Simulation summary

According to r2SCAN+U, VScF7 [Cmcm, no. 63] has a me* (DOS) of 25 mₑ, an effective density of states for electrons at T = 300 K of 3.1e+21 cm⁻³, an energy of the next same-spin conduction band above the lowest conduction band of 0.00 eV, a hole density-of-states effective mass of 35 mₑ, a hole effective density of states (Nv) at 300 K of 5.2e+21 cm⁻³ and a splitting between the top valence band and the next same-spin band of 0.00 eV. According to r2SCAN+U+rVV10, orthominasragrite (VO(SO4)·5H2O) has a me* (DOS) of 19 mₑ, an effective density of states for electrons at T = 300 K of 2.1e+21 cm⁻³, an energy of the next same-spin conduction band above the lowest conduction band of 0.00 eV, an energy of the opposite-spin conduction band minimum above the CBM of 0.76 eV, a hole density-of-states effective mass of 18 mₑ and a hole effective density of states (Nv) at 300 K of 2e+21 cm⁻³. According to r2SCAN+rVV10, C6H6N6O3 [P21/m, no. 11] has a me* (DOS) of 14 mₑ, an effective density of states for electrons at T = 300 K of 1.4e+21 cm⁻³, an energy separation between the two lowest conduction bands of 0.02 eV, a mh* of 3.4 mₑ, a hole density-of-states effective mass of 4.0 mₑ and a hole effective density of states (Nv) at 300 K of 2e+20 cm⁻³. According to r2SCAN+U, UCs2F6 [P-3m1, no. 164] has a me* (DOS) of 35 mₑ, an effective density of states for electrons at T = 300 K of 5.1e+21 cm⁻³, an energy of the next same-spin conduction band above the lowest conduction band of 0.00 eV, an energy of the opposite-spin conduction band minimum above the CBM of 0.55 eV, a hole density-of-states effective mass of 22 mₑ and a hole effective density of states (Nv) at 300 K of 2.6e+21 cm⁻³. At the r2SCAN level, BiAgO2 [P63/mmc, no. 194] shows a me* (DOS) of 0.47 mₑ, an effective density of states for electrons at T = 300 K of 8.2e+18 cm⁻³, an energy separation between the two lowest conduction bands of 0.34 eV, a mh* of 1.3 mₑ, a hole density-of-states effective mass of 2.0 mₑ and a hole effective density of states (Nv) at 300 K of 7.3e+19 cm⁻³. At the r2SCAN level, Zn2YLaAs2O2 [P4mm, no. 99] shows a me* (DOS) of 0.35 mₑ, an effective density of states for electrons at T = 300 K of 5.3e+18 cm⁻³, an energy separation between the two lowest conduction bands of 0.35 eV, a mh* of 0.41 mₑ, a hole density-of-states effective mass of 1.8 mₑ and a hole effective density of states (Nv) at 300 K of 6.3e+19 cm⁻³. At the r2SCAN level, Nb3Sr2RbO10 [P4/mmm, no. 123] shows a me* (DOS) of 0.89 mₑ, an effective density of states for electrons at T = 300 K of 2.1e+19 cm⁻³, an energy separation between the two lowest conduction bands of 0.50 eV, a mh* of 3.6 mₑ, a hole density-of-states effective mass of 8.1 mₑ and a hole effective density of states (Nv) at 300 K of 5.8e+20 cm⁻³. According to r2SCAN+rVV10, C18H14BrNO2S [P-1, no. 2] has a me* (DOS) of 11 mₑ, an effective density of states for electrons at T = 300 K of 8.8e+20 cm⁻³, an energy separation between the two lowest conduction bands of 0.00 eV, a mh* of 26 mₑ, a hole density-of-states effective mass of 14 mₑ and a hole effective density of states (Nv) at 300 K of 1.4e+21 cm⁻³. At the r2SCAN+rVV10 level, MgGe3Br8 [R-3m, no. 166] shows a me* (DOS) of 0.67 mₑ, an effective density of states for electrons at T = 300 K of 1.4e+19 cm⁻³, an energy separation between the two lowest conduction bands of 0.71 eV, a mh* of 2.0 mₑ, a hole density-of-states effective mass of 6.8 mₑ and a hole effective density of states (Nv) at 300 K of 4.4e+20 cm⁻³. According to r2SCAN+U, NaTiO2 [C2/m] has a me* (DOS) of 4.4 mₑ, an effective density of states for electrons at T = 300 K of 2.3e+20 cm⁻³, an energy of the next same-spin conduction band above the lowest conduction band of 0.06 eV, a mh* of 8.1 mₑ, a hole density-of-states effective mass of 13 mₑ and a hole effective density of states (Nv) at 300 K of 1.2e+21 cm⁻³. According to r2SCAN+rVV10, NbK6As3O [P213, no. 198] has a me* (DOS) of 1.0 mₑ, an effective density of states for electrons at T = 300 K of 2.7e+19 cm⁻³, an energy separation between the two lowest conduction bands of 0.21 eV, a mh* of 12 mₑ, a hole density-of-states effective mass of 14 mₑ and a hole effective density of states (Nv) at 300 K of 1.3e+21 cm⁻³. According to r2SCAN, Li2SiSeS2 [Cmc21] has a me* (DOS) of 1.7 mₑ, an effective density of states for electrons at T = 300 K of 5.5e+19 cm⁻³, an energy separation between the two lowest conduction bands of 0.22 eV, a mh* of 2.1 mₑ, a hole density-of-states effective mass of 5.9 mₑ and a hole effective density of states (Nv) at 300 K of 3.6e+20 cm⁻³. At the r2SCAN+rVV10 level, Dy2SiAt2 [R-3m] shows a me* (DOS) of 1.5 mₑ, an effective density of states for electrons at T = 300 K of 4.8e+19 cm⁻³, an energy separation between the two lowest conduction bands of 2.62 eV, a mh* of 0.67 mₑ, a hole density-of-states effective mass of 1.4 mₑ and a hole effective density of states (Nv) at 300 K of 4.1e+19 cm⁻³. At the r2SCAN+rVV10 level, CsBaScBr6 [P-31c] shows a me* (DOS) of 23 mₑ, an effective density of states for electrons at T = 300 K of 2.7e+21 cm⁻³, an energy separation between the two lowest conduction bands of 0.00 eV, a mh* of 10 mₑ, a hole density-of-states effective mass of 19 mₑ and a hole effective density of states (Nv) at 300 K of 2.1e+21 cm⁻³. According to r2SCAN+rVV10, NaCeTeSe [R3m] has a me* (DOS) of 22 mₑ, an effective density of states for electrons at T = 300 K of 2.5e+21 cm⁻³, an energy of the next same-spin conduction band above the lowest conduction band of 0.00 eV, a hole density-of-states effective mass of 28 mₑ, a hole effective density of states (Nv) at 300 K of 3.8e+21 cm⁻³ and a splitting between the top valence band and the next same-spin band of 0.96 eV. According to r2SCAN+U, Fe4CaRaO8 [P-31m, no. 162] has a me* (DOS) of 31 mₑ, an effective density of states for electrons at T = 300 K of 4.4e+21 cm⁻³, an energy of the next same-spin conduction band above the lowest conduction band of 0.00 eV, a mh* of 4.3 mₑ, a hole density-of-states effective mass of 7.6 mₑ and a hole effective density of states (Nv) at 300 K of 5.3e+20 cm⁻³. According to r2SCAN+rVV10, AuRbSeS2 [C2/c, no. 15] has a me* (DOS) of 0.62 mₑ, an effective density of states for electrons at T = 300 K of 1.2e+19 cm⁻³, an energy separation between the two lowest conduction bands of 0.52 eV, a mh* of 1.3 mₑ, a hole density-of-states effective mass of 3.6 mₑ and a hole effective density of states (Nv) at 300 K of 1.7e+20 cm⁻³. According to r2SCAN, HgTl2F8 [C2/m, no. 12] has a me* (DOS) of 0.40 mₑ, an effective density of states for electrons at T = 300 K of 6.4e+18 cm⁻³, an energy separation between the two lowest conduction bands of 3.30 eV, a mh* of 2.9 mₑ, a hole density-of-states effective mass of 4.6 mₑ and a hole effective density of states (Nv) at 300 K of 2.5e+20 cm⁻³. At the r2SCAN+rVV10 level, Li4TlBr5 [P3m1] shows a me* (DOS) of 1.9 mₑ, an effective density of states for electrons at T = 300 K of 6.7e+19 cm⁻³, an energy separation between the two lowest conduction bands of 0.28 eV, a mh* of 7.2 mₑ, a hole density-of-states effective mass of 5.1 mₑ and a hole effective density of states (Nv) at 300 K of 2.9e+20 cm⁻³. According to r2SCAN+rVV10, K3TlS3 [C2/m] has a me* (DOS) of 0.42 mₑ, an effective density of states for electrons at T = 300 K of 6.8e+18 cm⁻³, an energy separation between the two lowest conduction bands of 0.68 eV, a mh* of 4.4 mₑ, a hole density-of-states effective mass of 5.7 mₑ and a hole effective density of states (Nv) at 300 K of 3.4e+20 cm⁻³. At the r2SCAN+rVV10 level, Tl2Se5 [C2/m, no. 12] shows a me* (DOS) of 0.34 mₑ, an effective density of states for electrons at T = 300 K of 5.1e+18 cm⁻³, an energy separation between the two lowest conduction bands of 1.14 eV, a mh* of 0.41 mₑ, a hole density-of-states effective mass of 1.8 mₑ and a hole effective density of states (Nv) at 300 K of 6.3e+19 cm⁻³. At the r2SCAN+rVV10 level, VAgCs2Se4 [Fddd, no. 70] shows a me* (DOS) of 6.9 mₑ, an effective density of states for electrons at T = 300 K of 4.5e+20 cm⁻³, an energy separation between the two lowest conduction bands of 0.00 eV, a mh* of 1.5 mₑ, a hole density-of-states effective mass of 3.3 mₑ and a hole effective density of states (Nv) at 300 K of 1.5e+20 cm⁻³. According to r2SCAN, silver orthovanadate [Pmn21, no. 31] has a me* (DOS) of 1.1 mₑ, an effective density of states for electrons at T = 300 K of 2.9e+19 cm⁻³, an energy separation between the two lowest conduction bands of 1.46 eV, a mh* of 1.9 mₑ, a hole density-of-states effective mass of 3.5 mₑ and a hole effective density of states (Nv) at 300 K of 1.6e+20 cm⁻³. According to r2SCAN, AlCaKH6 [P312, no. 149] has a me* (DOS) of 0.60 mₑ, an effective density of states for electrons at T = 300 K of 1.2e+19 cm⁻³, an energy separation between the two lowest conduction bands of 1.82 eV, a mh* of 2.6 mₑ, a hole density-of-states effective mass of 3.4 mₑ and a hole effective density of states (Nv) at 300 K of 1.6e+20 cm⁻³. According to r2SCAN, AlBiO3 [C2/c, no. 15] has a me* (DOS) of 0.34 mₑ, an effective density of states for electrons at T = 300 K of 5e+18 cm⁻³, an energy separation between the two lowest conduction bands of 0.96 eV, a mh* of 1.8 mₑ, a hole density-of-states effective mass of 3.5 mₑ and a hole effective density of states (Nv) at 300 K of 1.7e+20 cm⁻³. At the r2SCAN+rVV10 level, Hg2MgSe2S [Cmc21, no. 36] shows a me* (DOS) of 0.11 mₑ, an effective density of states for electrons at T = 300 K of 8.6e+17 cm⁻³, an energy separation between the two lowest conduction bands of 1.22 eV, a mh* of 0.85 mₑ, a hole density-of-states effective mass of 1.1 mₑ and a hole effective density of states (Nv) at 300 K of 2.7e+19 cm⁻³. At the r2SCAN+rVV10 level, Tl2LaYS4 [P2/m] shows a me* (DOS) of 1.8 mₑ, an effective density of states for electrons at T = 300 K of 6e+19 cm⁻³, an energy separation between the two lowest conduction bands of 0.00 eV, a mh* of 0.41 mₑ, a hole density-of-states effective mass of 0.44 mₑ and a hole effective density of states (Nv) at 300 K of 7.2e+18 cm⁻³. According to r2SCAN, lutetium orthovanadate [Cmcm, no. 63] has a me* (DOS) of 1.5 mₑ, an effective density of states for electrons at T = 300 K of 4.5e+19 cm⁻³, an energy separation between the two lowest conduction bands of 0.28 eV, a mh* of 2.0 mₑ, a hole density-of-states effective mass of 4.7 mₑ and a hole effective density of states (Nv) at 300 K of 2.6e+20 cm⁻³. At the r2SCAN level, boron subarsenide [R-3m, no. 166] shows a me* (DOS) of 0.92 mₑ, an effective density of states for electrons at T = 300 K of 2.2e+19 cm⁻³, an energy separation between the two lowest conduction bands of 0.98 eV, a mh* of 0.73 mₑ, a hole density-of-states effective mass of 1.1 mₑ and a hole effective density of states (Nv) at 300 K of 2.9e+19 cm⁻³. According to r2SCAN+rVV10, Cs2ZnP2Se6 [P-1] has a me* (DOS) of 0.92 mₑ, an effective density of states for electrons at T = 300 K of 2.2e+19 cm⁻³, an energy separation between the two lowest conduction bands of 0.19 eV, a mh* of 3.8 mₑ, a hole density-of-states effective mass of 4.6 mₑ and a hole effective density of states (Nv) at 300 K of 2.4e+20 cm⁻³. At the r2SCAN+U+rVV10 level, CoCs3O3 [Cmcm, no. 63] shows a me* (DOS) of 19 mₑ, an effective density of states for electrons at T = 300 K of 2e+21 cm⁻³, an energy of the next same-spin conduction band above the lowest conduction band of 0.00 eV, a mh* of 39 mₑ, a hole density-of-states effective mass of 15 mₑ and a hole effective density of states (Nv) at 300 K of 1.5e+21 cm⁻³. According to r2SCAN+rVV10, BiZnSr2As [P21/m, no. 11] has a me* (DOS) of 0.77 mₑ, an effective density of states for electrons at T = 300 K of 1.7e+19 cm⁻³, an energy separation between the two lowest conduction bands of 0.00 eV, a mh* of 0.14 mₑ, a hole density-of-states effective mass of 0.27 mₑ and a hole effective density of states (Nv) at 300 K of 3.5e+18 cm⁻³.